Calculated properties

Q: What does r2SCAN+U give for Sn2NiF6 [No. 15]?
A: The hull distance is 81 meV atom⁻¹, the density ρ is 4.74 g cm⁻³ and the ΔHf (incl. SOC) is -2.294 eV atom⁻¹.

Q: What does r2SCAN+rVV10 give for La3YSe6 [Pnnm]?
A: The Bader partial charge averaged over La sites is 1.85 e, the Bader partial charge averaged over Y sites is 1.95 e and the Bader partial charge averaged over Se sites is -1.25 e.

Q: What does r2SCAN meta-GGA give for Au4ZrSc [No. 123]?
A: The worst-axis resistivity scaling figure of merit ρ0 × λ is 86.1 ×10⁻¹⁶ Ω m².

Q: What does r2SCAN meta-GGA give for BiCu4Mg [No. 216]?
A: The Cu 3d electron count per atom (filled states) is 9.8, the mean energy of the filled copper 3d states measured from the Fermi level is -3.12 eV, the Bi 6s electron count per atom (filled states) is 1.9, the mean energy of the filled bismuth 6s states measured from the Fermi level is -11.27 eV, the Bi 6p electron count per atom (filled states) is 4.0 and the mean energy of the filled bismuth 6p states measured from the Fermi level is -4.06 eV.

Q: What does r2SCAN meta-GGA give for Ru4Zr3Hf [No. 166]?
A: The 400–700 nm absorption cross section per volume of a sphere in water in the small-particle limit is 10 μm²/μm³ and the 700–1350 nm absorption cross section per volume of a sphere in water in the small-particle limit is 4.6 μm²/μm³.

Q: What does r2SCAN shifted to the HSE06 gap give for ULiN2 [No. 141]?
A: The computed absorption edge offset above Eg is 0.36 eV, the E_onset (direct absorption, α = 10/μm) is 2.57 eV, the direct contribution to the absorption coefficient at 589 nm is 0.00 per μm and the maximum theoretical PV efficiency for a 0.5-micrometer-thick absorber (direct absorption only) is 9.4 %.

Task: estimate the r2SCAN shifted to the HSE06 gap result for YGaO3 [C2/c].
Answer: E_onset (direct absorption, α = 1/μm) 5.35 eV, computed absorption edge offset above Eg 0.25 eV, E_onset (direct absorption, α = 10/μm) 6.08 eV, direct contribution to the absorption coefficient at 589 nm 0.00 per μm and maximum theoretical PV efficiency for a 0.5-micrometer-thick absorber (direct absorption only) 0.0 %

Q: What does r2SCAN meta-GGA give for Ni2SrGe2 [No. 139]?
A: The worst-axis resistivity scaling figure of merit ρ0 × λ is 15.5 ×10⁻¹⁶ Ω m².

Q: What does r2SCAN+rVV10 give for Pd3NbSe4 [No. 215]?
A: The zz component of the Nb electric-field-gradient tensor in its principal axis system is 0.00 ×10²¹ V/m², the zz component of the Se electric-field-gradient tensor in its principal axis system is -17.5 ×10²¹ V/m² and the selenium electric field gradient (EFG) asymmetry parameter is 0.00.

Task: estimate the r2SCAN+U result for Mn9P8O32 [No. 2].
Answer: Bader partial charge averaged over Mn sites 1.81 e, Bader partial charge averaged over P sites 3.87 e and Bader partial charge averaged over O sites -1.48 e

Q: What does r2SCAN meta-GGA give for Hf4Ru3Cu [Pmmm]?
A: The R at λ = 450 nm is 43 %, the R at λ = 550 nm is 52 %, the R at λ = 633 nm is 56 % and the R at λ = 650 nm is 56 %.

Q: What does HSE06 hybrid DFT give for MnMg3O4 [No. 221]?
A: The computed Eg is 3.55 eV.

Q: What does r2SCAN meta-GGA give for Zn2Ni4La [No. 139]?
A: The shortest Ni–Ni bond length is 2.40 Å, the shortest Zn–Zn bond length is 2.54 Å and the La–Ni nearest-neighbor distance is 2.72 Å.

Task: estimate the r2SCAN meta-GGA result for In2ZnO4 [No. 62].
Answer: effective mass of electrons 0.24 m0

Task: estimate the r2SCAN meta-GGA result for Rh2Sr [No. 194].
Answer: 400–700 nm absorption cross section per volume of a sphere in water in the small-particle limit 17 μm²/μm³ and 700–1350 nm absorption cross section per volume of a sphere in water in the small-particle limit 4.7 μm²/μm³

Task: estimate the r2SCAN+rVV10 result for RuFeS2 [No. 115].
Answer: interband imaginary permittivity ε″ at 0.5 eV 31, interband imaginary permittivity ε″ at 0.75 eV 29, interband imaginary permittivity ε″ at 1 eV 24, interband imaginary permittivity ε″ at 1.25 eV 23, interband imaginary permittivity ε″ at 1.5 eV 22 and interband imaginary permittivity ε″ at 2 eV 17